Calculated properties

SrBa2Sb2(100) surface (P21/c), Sr-terminated, with Sb beneath | r2SCAN+rVV10 | calculated Eg,surf 1.32 eV
Yb2(C2O4)(HPO3)2·4H2O(01-1) surface (P-1), H-terminated, with OH beneath, from the bulk band edges | HSE06 | E_vac − E_CBM 4.03 eV
ScMnSi (P-62m), (11-20) surface, ending in Mn over 2 Sc | r2SCAN | work function Φ 3.16 eV
ordered Mg0.125Cd0.875O (P3m1), magnesium vacancy, in the growth that favours it most | r2SCAN with HSE06 band edges (remark: further charges may be stable) | defect formation energy at the valence band maximum (q = -2) 6.52 eV
Mg4Ni (I4/m), (110) surface, ending in Mg over Mg and Ni | r2SCAN | E_surf 0.75 J m⁻²
Al2Ga2Bi2O9(100) surface (Pbam), Bi-terminated, with Ga beneath, from the bulk band edges | HSE06 | E_vac − E_CBM 1.51 eV
NiAs-type NiBi (P63/mmc), (10-10) surface, ending in Bi over 2 Ni | r2SCAN | mean in-plane tensile surface stress 1.2 N/m
AlSb0.891P0.109 (F-43m), random solid solution | HSE06 | calculated Eg 1.70 eV
CoCu2B2O6(10-2) surface (P21/c), O-terminated, with O and Cu2CoBO2 beneath | r2SCAN+U | energy of filled surface states above the top of the valence band 0.51 eV | mean in-plane tensile surface stress 1.0 N/m
K3BP2 (C2/c), (11-1) surface, ending in K over P | r2SCAN+rVV10 | mean in-plane tensile surface stress 0.2 N/m
bismuthinite (Bi2S3), bismuth on the sulfur site, site 4c at 0.21 0.25 0.31 | r2SCAN+rVV10 with HSE06 band edges (remark: further charges may be stable) | trap level Et − Ev (3+/+) 1.09 eV | trap depth Ec − Et (3+/+) 0.90 eV | trap level Et − Ev (+/-) 1.31 eV | trap depth Ec − Et (+/-) 0.68 eV
PtCu2Er2Ba3O10(100) surface (C2/m), ErO2-terminated, with O beneath | r2SCAN (remark: 4f moments left out) | local magnetic moment of the topmost Cu atoms 0.58 μ_B
Gd5Y3O12 (I212121), (101) surface, ending in YO3 over 2 Gd, from the bulk band edges | HSE06 | E_vac − E_CBM 0.32 eV
V3GeC(130) surface (Cmcm), Ge-terminated, with 3 V beneath | r2SCAN | mean in-plane tensile surface stress 2.8 N/m
KOH·4H2O(11-1) surface (P21/c), O-terminated, with KH3 beneath, from the bulk band edges | r2SCAN+rVV10 | valence band maximum below the vacuum level 6.58 eV
TaTi3N4 (Pm-3m), neutral tantalum vacancy, Ta-rich | r2SCAN | formation energy E_f 0.89 eV